VPdSi2 in P4/mmm, #123 by r²SCAN → density of states within about 0.2 eV of the Fermi level 0.590 states/eV per atom, mean Fermi velocity 4.487 10⁵ m/s, Drude plasma energy (mean over directions) 5.889 eV, Drude plasma energy (in the basal plane) 6.355 eV, Drude plasma energy (along c) 4.824 eV, resistivity times mean free path, ρλ (mean over directions) 8.286 10⁻¹⁶ Ω m²
Ti4Ru in I4/m, #87 by GGA-PBEsol → density of states within about 0.2 eV of the Fermi level 1.316 states/eV per atom, shear modulus (Hill average) 65.74 GPa, Young's modulus (Hill average) 171.5 GPa, elastic constant C11 225.7 GPa, elastic constant C12 113.0 GPa, elastic constant C13 93.65 GPa
CaIr2BP in I4mm, #107 by HSE → density of states within about 0.2 eV of the Fermi level 0.193 states/eV per atom
LaIr3Pt2 in P6/mmm, #191, lattice fixed to that of LaIr3Ni2 by r²SCAN → density of states within about 0.2 eV of the Fermi level 0.656 states/eV per atom, Drude plasma energy (mean over directions) 5.388 eV, Drude plasma energy (in the basal plane) 5.158 eV, Drude plasma energy (along c) 5.821 eV, resistivity times mean free path, ρλ (mean over directions) 9.880 10⁻¹⁶ Ω m², resistivity times mean free path, ρλ (in the basal plane) 10.31 10⁻¹⁶ Ω m²
V2TaMoSi4 in Pmm2, #25 by HISS → density of states within about 0.2 eV of the Fermi level 0.315 states/eV per atom
hcp Al in P6_3/mmc, #194 by HISS → density of states within about 0.2 eV of the Fermi level 0.350 states/eV per atom, mean Fermi velocity 17.09 10⁵ m/s
Sr2CoO2Cl2 in I4/mmm, #139 by optB86b-vdW → density of states within about 0.2 eV of the Fermi level 0.461 states/eV per atom, spin polarisation near the Fermi level -80.11 %, largest spin moment on one atom 1.994 μB
Mg4RhZn in P4/mmm, #123 by r2SCAN+SOC → density of states within about 0.2 eV of the Fermi level 0.301 states/eV per atom
TiAl3-type Pd3In in I4/mmm by vdW-DF → density of states within about 0.2 eV of the Fermi level 0.389 states/eV per atom, mean Fermi velocity 6.732 10⁵ m/s
Zr2RuGe in P2_1/m, #11, lattice fixed to that of Zr2CoGe by HSEsol → density of states within about 0.2 eV of the Fermi level 0.462 states/eV per atom
ordered InP0.25Sb0.75 in R3m, #160 by optB86b-vdW → density of states within about 0.2 eV of the Fermi level 0.053 states/eV per atom
MgYSn2 in P4/mmm, #123 by DFT-LDA → density of states within about 0.2 eV of the Fermi level 0.463 states/eV per atom, mean Fermi velocity 6.854 10⁵ m/s